First-principles data

rubidium tetrabromoaurate in P2₁/c, monoclinic, (001)-oriented surface, 8.7 Å thick / DFT (PBEsol) / surface energy 0.08 J/m2